First-principles data

When Mg₅N₂TeF₂ (I4/mmm) is calculated with r2SCAN+rVV10, the formation energy is -1.67 eV/atom.

When Ca₃Al₂P₄ (C2/c) is calculated with r2SCAN, the formation energy is -1.19 eV/atom.

We ran r2SCAN+rVV10 on RbBaInThTe5 (Cmc21) and found that its formation energy is -1.32 eV/atom.

We ran r2SCAN+U on LiZnFeV₂O₈ (Cm) and found that its formation energy is -2.15 eV/atom.

We ran r2SCAN on RbK3SnO3 (P1) and found that its formation energy is -1.41 eV/atom.

We ran r2SCAN on CsScSiO₄ (F-43m) and found that its formation energy is -3.12 eV/atom.

We ran r2SCAN on Ga2TiO5 (Cmcm) and found that its formation energy is -2.51 eV/atom.

When NaBS₂O₈ (P222) is calculated with r2SCAN, the formation energy is -1.69 eV/atom.

When CaThN₂ (R-3m) is calculated with HSE06+D3, the formation energy is -1.61 eV/atom.

When PtSiS (P2₁/c) is calculated with r2SCAN, the formation energy is -0.81 eV/atom.

When Te2O2F8 (P-1) is calculated with r2SCAN+D4, the formation energy is -1.91 eV/atom.

We ran r2SCAN on α-lead orthovanadate (C2) and found that its formation energy is -2.08 eV/atom. Measurements on Pb3V2O8 (P21/c) find a formation enthalpy of -2374 kJ/mol (298 K).

We ran r2SCAN on CsAu (cesium auride) (C2/c) and found that its formation energy is -0.34 eV/atom.

When Mo₂IBr₆ (Cm) is calculated with r2SCAN, the formation energy is -0.70 eV/atom.

When Y2CuInSe4 (Cmcm) is calculated with r2SCAN+rVV10, the formation energy is -1.48 eV/atom.

When Na₂Zr(PO₄)₂ (P-3) is calculated with r2SCAN, the formation energy is -2.76 eV/atom.

We ran PBE on Be₃B₈ (P-43m) (without spin polarization) and found that its formation energy is 0.04 eV/atom.

We ran PBEsol on CsFeUO5 (P-3m1) and found that its formation energy is -2.32 eV/atom.

We ran r2SCAN on YMoB₄ (Cmmm) and found that its formation energy is -0.67 eV/atom.

When MnIrSn (F-43m) is calculated with r2SCAN, the formation energy is -0.33 eV/atom.

We ran r2SCAN+rVV10 on Na₆BiAs (P4/nmm) and found that its formation energy is -0.49 eV/atom.

We ran r2SCAN+U on Pb₇Fe₇F₃₄ (P-1) and found that its formation energy is -2.62 eV/atom.

When spinel mercury chromite is calculated with HSE06, the formation energy is -1.76 eV/atom.

When SrTc₂N₄ (Cmm2) is calculated with r2SCAN, the formation energy is -0.58 eV/atom.